Compound & Space group & System & Method & Remark & Result \\
\hline
SiHMe3 adsorbed on bare Si0.5Ge0.5(100), with buckled dimers (p(2×2)) & - & coverage 0.82 × 10¹⁴ cm⁻², molecular state & HSE06-D3//r2SCAN+rVV10 & the same calculation in r2SCAN+rVV10 missed its lab check; one random arrangement of the alloy & adsorption energy (negative if bound) -1.00 eV \\
B2 NiAl & - & DFT-r2SCAN optimised crystal structure & r2SCAN + Boltzmann transport with a constant relaxation time & this method missed its lab check on Hall coefficients for a constant mean free path & ordinary weak-field Hall coefficient at 295 K (negative if electron-like) 0.414 ×10⁻¹⁰ m³/C \\
bulk ZrF4 & C2/c & etch reaction ZrF4(s) + 2 THF(g) → ZrF4(THF)2(g) & RPBE//r2SCAN+rVV10 & only r2SCAN+rVV10 has a lab check's verdict & overall reaction energy per atom removed -0.38 eV \\
CO$_{2}$* → CO* + O* on Mo(110) at a CO precoverage of 7.1 nm⁻² & - & supercell area of 1.12 nm² & harmonic transition-state theory on r2SCAN+rVV10//rev-vdW-DF2 & the same calculation in rev-vdW-DF2 missed its lab check on clean surfaces' barriers; no saddle, as the path falls straight to the products & log10 of the forward rate constant in s⁻¹ (200 °C) 12.4; log10 of the forward rate constant in s⁻¹ (300 °C) 12.6; log10 of the forward rate constant in s⁻¹ (400 °C) 12.8; log10 of the backward rate constant in s⁻¹ (300 °C, per site at unit coverages) -3.0 \\